Calculated properties

crystal	symmetry	case	functional	remark	result
vanadium niobium oxide VNbO4	Cmmm	+3% (010) biaxial strain, out-of-plane dimension fixed	PBEsol	-	electronic DOS in a window of about ±0.2 eV centered on the Fermi energy 0.601 states/eV per atom; spin polarization around the Fermi energy 86.43 %; largest atomic spin magnetic moment 1.320 μB; total energy per atom referenced to zero strain 33.09 meV/atom; avg. in-plane stress (+ = tension) 15.55 GPa
intermetallic AgZn	P4/mmm	-	TPSS	-	electronic DOS in a window of about ±0.2 eV centered on the Fermi energy 0.244 states/eV per atom; Fermi-surface average of vF 14.34 10⁵ m/s
tantalum niobium carbide TaNbC2	P4/mmm	+1.5% equibiaxial strain in (110)	PBEsol	-	electronic DOS in a window of about ±0.2 eV centered on the Fermi energy 0.340 states/eV per atom; Fermi-surface average of vF 8.494 10⁵ m/s; total energy per atom referenced to zero strain 11.38 meV/atom; avg. in-plane stress (+ = tension) 11.42 GPa
Li2TiMoO6	P4/mmm	at 10 GPa	PBE	doubtful	electronic DOS in a window of about ±0.2 eV centered on the Fermi energy 0.064 states/eV per atom
TiS	P63/mmc	+1% uniaxial strain along [0001]	PBE	-	electronic DOS in a window of about ±0.2 eV centered on the Fermi energy 0.580 states/eV per atom; Fermi-surface average of vF 2.670 10⁵ m/s; total energy per atom referenced to zero strain 0.938 meV/atom; σ_uniaxial (tensile > 0) 2.322 GPa
sodium gallium selenide NaGaSe2	P-6m2	cell parameters taken from InGaSe2	LDA	-	electronic DOS in a window of about ±0.2 eV centered on the Fermi energy 0.577 states/eV per atom
CoSe	P63/mmc	on the lattice of TiSe	r²SCAN	-	electronic DOS in a window of about ±0.2 eV centered on the Fermi energy 1.042 states/eV per atom; Fermi-surface average of vF 2.200 10⁵ m/s; spin polarization around the Fermi energy -54.78 %; largest atomic spin magnetic moment 2.267 μB
MnNBr	P-6m2	cell parameters taken from ReNBr	r²SCAN	-	electronic DOS in a window of about ±0.2 eV centered on the Fermi energy 0.442 states/eV per atom; spin polarization around the Fermi energy 5.74 %; largest atomic spin magnetic moment 4.096 μB
intermetallic Sr2Hg4CdTl	R-3m	-	PBEsol	-	electronic DOS in a window of about ±0.2 eV centered on the Fermi energy 0.434 states/eV per atom
MgTi2P2Cl2	Cm	-	PBE	-	electronic DOS in a window of about ±0.2 eV centered on the Fermi energy 0.815 states/eV per atom
hafnium titanium nitride Hf4TiN5	C2/m	-	LDA (VWN)	-	electronic DOS in a window of about ±0.2 eV centered on the Fermi energy 0.352 states/eV per atom
Ta3MoSe8	-	sheet	PBE	-	electronic DOS in a window of about ±0.2 eV centered on the Fermi energy 0.230 states/eV per atom
intermetallic Li3Cd	Fm-3m	-	PBE+D4	-	electronic DOS in a window of about ±0.2 eV centered on the Fermi energy 0.444 states/eV per atom; Fermi-surface average of vF 8.066 10⁵ m/s; GH 9.35 GPa; VRH Young's modulus 24.69 GPa; second-order elastic constant C11 26.27 GPa; second-order elastic constant C12 21.31 GPa
HfVS2Se2	-	freestanding sheet	RPBE	-	electronic DOS in a window of about ±0.2 eV centered on the Fermi energy 0.740 states/eV per atom; largest atomic spin magnetic moment 0.001 μB
intermetallic Tc2Al	I4/mmm	[001] axis strained by -2.25%, remaining dimensions unchanged	PBE	-	electronic DOS in a window of about ±0.2 eV centered on the Fermi energy 0.529 states/eV per atom; Fermi-surface average of vF 4.507 10⁵ m/s
CuInO2 (copper indium oxide)	P4mm	under an applied pressure of 4 GPa	TPSS	-	electronic DOS in a window of about ±0.2 eV centered on the Fermi energy 0.293 states/eV per atom; Fermi-surface average of vF 5.687 10⁵ m/s
intermetallic PdAuAgIn	R-3m	-	r²SCAN	-	electronic DOS in a window of about ±0.2 eV centered on the Fermi energy 0.294 states/eV per atom
intermetallic LuCoGa5	P4/mmm	-1% uniaxial strain parallel to [001]	PBEsol	-	electronic DOS in a window of about ±0.2 eV centered on the Fermi energy 0.299 states/eV per atom
TiPtSi2	Pmn21	-3% biaxial strain in the (100) plane	PBE	-	electronic DOS in a window of about ±0.2 eV centered on the Fermi energy 0.478 states/eV per atom; total energy per atom referenced to zero strain 17.61 meV/atom; avg. in-plane stress (+ = tension) -6.741 GPa
Ge2SSe3	-	freestanding sheet	PBEsol	doubtful	electronic DOS in a window of about ±0.2 eV centered on the Fermi energy 0.193 states/eV per atom
Ni4SiGe3	Pm	-0.8% equibiaxial strain in (100)	SCAN	-	electronic DOS in a window of about ±0.2 eV centered on the Fermi energy 0.257 states/eV per atom
TiOCl (titanium(III) oxychloride)	-	freestanding sheet	PBEsol	-	electronic DOS in a window of about ±0.2 eV centered on the Fermi energy 0.482 states/eV per atom
AlMo	Cmmm	on the lattice of TiMo	r²SCAN	doubtful	electronic DOS in a window of about ±0.2 eV centered on the Fermi energy 0.617 states/eV per atom
NbW2S5Se	-	freestanding sheet, uniaxial strain εxx = +1.5%, x ∥ shortest lattice vector	PBE	-	electronic DOS in a window of about ±0.2 eV centered on the Fermi energy 0.337 states/eV per atom; total energy per atom referenced to zero strain 2.396 meV/atom; uniaxial stress as force per unit width (positive for tension) 1.718 N/m
TiNbCN	R3m	cell parameters taken from ZrNbCN	PBEsol	-	electronic DOS in a window of about ±0.2 eV centered on the Fermi energy 0.395 states/eV per atom; Fermi-surface average of vF 5.589 10⁵ m/s
Ta5NbN3	Cm	+1% biaxial strain in the (001) plane	PBE	-	electronic DOS in a window of about ±0.2 eV centered on the Fermi energy 0.353 states/eV per atom; total energy per atom referenced to zero strain 3.963 meV/atom; avg. in-plane stress (+ = tension) 4.703 GPa
GeSb2Se4	R-3m	+1.5% biaxial strain in the (0001) plane, other dimensions held	PBEsol	doubtful	electronic DOS in a window of about ±0.2 eV centered on the Fermi energy 0.347 states/eV per atom
palladium platinum aluminum germanide Pd3PtAl3Ge	R3	+1.6% equibiaxial strain in (0001)	RPBE	-	electronic DOS in a window of about ±0.2 eV centered on the Fermi energy 0.234 states/eV per atom
titanium platinum silicide TiPtSi4	R-3m	-	PBEsol	-	electronic DOS in a window of about ±0.2 eV centered on the Fermi energy 0.354 states/eV per atom
GaB3N2P2	Cm	-	r²SCAN+D3(BJ)	-	electronic DOS in a window of about ±0.2 eV centered on the Fermi energy 0.149 states/eV per atom
WC (tungsten carbide)	P6_3mc	+1% equibiaxial strain in (0001)	PBEsol	doubtful	electronic DOS in a window of about ±0.2 eV centered on the Fermi energy 0.418 states/eV per atom
L12 CuAu3	-	cell parameters taken from LiAu3	LDA	doubtful	electronic DOS in a window of about ±0.2 eV centered on the Fermi energy 0.234 states/eV per atom; Fermi-surface average of vF 9.001 10⁵ m/s